Calculated properties

[LDA] tetragonal InK3Br4 [I4/mmm]: elastic stiffness constant C44 = 4.65 GPa, Poisson's ratio (Voigt–Reuss–Hill average) = 0.318, polycrystalline longitudinal sound velocity = 3.255 km s⁻¹, polycrystalline shear wave velocity = 1.681 km s⁻¹, Debye temperature derived from elastic moduli = 176.5 K
[MACE-MPA-0 (machine-learned potential)] rhombohedral Mn2MgF6 [R-3]: elastic stiffness constant C44 = 19.56 GPa, Poisson's ratio (Voigt–Reuss–Hill average) = 0.298, polycrystalline longitudinal sound velocity = 5.062 km s⁻¹, polycrystalline shear wave velocity = 2.715 km s⁻¹, Debye temperature derived from elastic moduli = 352.4 K
[EAM (force field)] tetragonal Zr4Mg5 [I4/mmm]: elastic stiffness constant C44 = 53.10 GPa, Poisson's ratio (Voigt–Reuss–Hill average) = 0.345, polycrystalline longitudinal sound velocity = 5.362 km s⁻¹, polycrystalline shear wave velocity = 2.608 km s⁻¹, Debye temperature derived from elastic moduli = 311.6 K
[PET-OMat-S (machine-learned potential)] tetragonal Mn5MoV4 [P4/mmm]: elastic stiffness constant C44 = 91.80 GPa, Poisson's ratio (Voigt–Reuss–Hill average) = 0.292, polycrystalline longitudinal sound velocity = 6.799 km s⁻¹, polycrystalline shear wave velocity = 3.686 km s⁻¹, Debye temperature derived from elastic moduli = 532.7 K
[MACE-MPA-0 (machine-learned potential)] BaAl4O7 [P63/m]: elastic stiffness constant C44 = 76.39 GPa, highest zone-center phonon frequency of the computed cell = 828.8 cm^-1, Poisson's ratio (Voigt–Reuss–Hill average) = 0.269, polycrystalline longitudinal sound velocity = 7.865 km s⁻¹, polycrystalline shear wave velocity = 4.423 km s⁻¹, Debye temperature derived from elastic moduli = 640.5 K
[PBEsol] Sb2ScAlO6 [R3m]: elastic stiffness constant C44 = 21.63 GPa, highest zone-center phonon frequency of the computed cell = 749.8 cm^-1, alloy formation enthalpy from the R3m parent compounds SbAlO3 and SbScO3 = 12.83 meV/atom, Poisson's ratio (Voigt–Reuss–Hill average) = 0.323, polycrystalline longitudinal sound velocity = 5.352 km s⁻¹, polycrystalline shear wave velocity = 2.739 km s⁻¹
[MACE-MPA-0 (machine-learned potential)] tetragonal Al5Ni4Nb [P4/mmm]: elastic stiffness constant C44 = 124.0 GPa, Poisson's ratio (Voigt–Reuss–Hill average) = 0.305, polycrystalline longitudinal sound velocity = 6.799 km s⁻¹, polycrystalline shear wave velocity = 3.602 km s⁻¹, Debye temperature derived from elastic moduli = 511.1 K
[MACE-MPA-0 (machine-learned potential)] rhombohedral Al4AgCo2 [R-3m]: elastic stiffness constant C44 = 35.94 GPa, Poisson's ratio (Voigt–Reuss–Hill average) = 0.324, polycrystalline longitudinal sound velocity = 5.479 km s⁻¹, polycrystalline shear wave velocity = 2.793 km s⁻¹, Debye temperature derived from elastic moduli = 386.4 K
[PET-OMAD-S (machine-learned potential)] trigonal AlBPSb [P3m1]: elastic stiffness constant C44 = 35.18 GPa, Poisson's ratio (Voigt–Reuss–Hill average) = 0.261, polycrystalline longitudinal sound velocity = 6.099 km s⁻¹, polycrystalline shear wave velocity = 3.467 km s⁻¹, Debye temperature derived from elastic moduli = 428.6 K
[PET-MAD-S 1.6 (machine-learned potential)] tetragonal Ga3RhSr [I4mm]: elastic stiffness constant C44 = 27.52 GPa, Poisson's ratio (Voigt–Reuss–Hill average) = 0.345, polycrystalline longitudinal sound velocity = 3.826 km s⁻¹, polycrystalline shear wave velocity = 1.859 km s⁻¹, Debye temperature derived from elastic moduli = 228.2 K
[EAM (force field)] tetragonal CoTi4Zr [P4/mmm] (remark: doubtful: it relaxed to a cell whose proportions differ from the given one's by over 8%): elastic stiffness constant C44 = 71.90 GPa, Poisson's ratio (Voigt–Reuss–Hill average) = 0.359, polycrystalline longitudinal sound velocity = 5.314 km s⁻¹, polycrystalline shear wave velocity = 2.494 km s⁻¹, Debye temperature derived from elastic moduli = 322.4 K
[PET-OMAD-S (machine-learned potential)] tetragonal WNb8 [I4/mmm]: elastic stiffness constant C44 = 22.90 GPa, Poisson's ratio (Voigt–Reuss–Hill average) = 0.413, polycrystalline longitudinal sound velocity = 4.480 km s⁻¹, polycrystalline shear wave velocity = 1.722 km s⁻¹, Debye temperature derived from elastic moduli = 224.7 K
[r2SCAN] tetragonal InCd2CuS4 [I-42m]: elastic stiffness constant C44 = 30.67 GPa, Poisson's ratio (Voigt–Reuss–Hill average) = 0.357, polycrystalline longitudinal sound velocity = 4.467 km s⁻¹, polycrystalline shear wave velocity = 2.107 km s⁻¹, Debye temperature derived from elastic moduli = 247.4 K
[r²SCAN+D3(BJ)] HfSe2 [R-3m]: elastic stiffness constant C44 = 4.47 GPa, Poisson's ratio (Voigt–Reuss–Hill average) = 0.269
[EAM (force field)] tetragonal Cu4Pd [I4/m]: elastic stiffness constant C44 = 56.28 GPa, Poisson's ratio (Voigt–Reuss–Hill average) = 0.386, polycrystalline longitudinal sound velocity = 4.143 km s⁻¹, polycrystalline shear wave velocity = 1.788 km s⁻¹, Debye temperature derived from elastic moduli = 259.1 K
[Stillinger-Weber (force field)] rhombohedral ordered Cd0.2Hg0.8Se0.4Te0.6 [R3m]: elastic stiffness constant C44 = 15.23 GPa, Poisson's ratio (Voigt–Reuss–Hill average) = 0.335, polycrystalline longitudinal sound velocity = 2.979 km s⁻¹, polycrystalline shear wave velocity = 1.483 km s⁻¹, Debye temperature derived from elastic moduli = 157.0 K
[MACE-MPA-0 (machine-learned potential)] tetragonal CaBaSb [P4/nmm]: elastic stiffness constant C44 = 12.10 GPa, Poisson's ratio (Voigt–Reuss–Hill average) = 0.241
[PET-OMat-S (machine-learned potential)] trigonal Y3Sb2S [P-3m1]: elastic stiffness constant C44 = 55.13 GPa, Poisson's ratio (Voigt–Reuss–Hill average) = 0.262, polycrystalline longitudinal sound velocity = 4.544 km s⁻¹, polycrystalline shear wave velocity = 2.581 km s⁻¹, Debye temperature derived from elastic moduli = 285.4 K
[EAM (force field)] hexagonal AlAgCo2 [P-6m2]: elastic stiffness constant C44 = 39.49 GPa, Poisson's ratio (Voigt–Reuss–Hill average) = 0.338, polycrystalline longitudinal sound velocity = 5.019 km s⁻¹, polycrystalline shear wave velocity = 2.481 km s⁻¹, Debye temperature derived from elastic moduli = 343.6 K
[MACE-MPA-0 (machine-learned potential)] tetragonal NiMo2 [I4/mcm]: elastic stiffness constant C44 = 82.15 GPa, Poisson's ratio (Voigt–Reuss–Hill average) = 0.432, polycrystalline longitudinal sound velocity = 5.447 km s⁻¹, polycrystalline shear wave velocity = 1.883 km s⁻¹, Debye temperature derived from elastic moduli = 265.2 K
[PET-OMAD-S (machine-learned potential)] hexagonal BiInTi4N2 [P-6m2]: elastic stiffness constant C44 = 57.58 GPa, Poisson's ratio (Voigt–Reuss–Hill average) = 0.292, polycrystalline longitudinal sound velocity = 5.253 km s⁻¹, polycrystalline shear wave velocity = 2.844 km s⁻¹, Debye temperature derived from elastic moduli = 386.9 K
[PET-OMat-S (machine-learned potential)] hexagonal CuMgP [P-62m]: elastic stiffness constant C44 = 37.38 GPa, Poisson's ratio (Voigt–Reuss–Hill average) = 0.284, polycrystalline longitudinal sound velocity = 5.991 km s⁻¹, polycrystalline shear wave velocity = 3.293 km s⁻¹, Debye temperature derived from elastic moduli = 444.5 K
[SevenNet-l3i5 (machine-learned potential)] rhombohedral V2CGe [R3m]: elastic stiffness constant C44 = 38.96 GPa, Poisson's ratio (Voigt–Reuss–Hill average) = 0.361, polycrystalline longitudinal sound velocity = 5.819 km s⁻¹, polycrystalline shear wave velocity = 2.713 km s⁻¹, Debye temperature derived from elastic moduli = 397.8 K
[MACE-MPA-0 (machine-learned potential)] rhombohedral HfGaAlMgO6 [R3]: elastic stiffness constant C44 = 68.66 GPa, highest zone-center phonon frequency of the computed cell = 669.6 cm^-1, alloy formation enthalpy from the R3 parent compounds MgGa2HfO6 and MgAl2HfO6 = 5.857 meV/atom, Poisson's ratio (Voigt–Reuss–Hill average) = 0.289, polycrystalline longitudinal sound velocity = 6.561 km s⁻¹, polycrystalline shear wave velocity = 3.572 km s⁻¹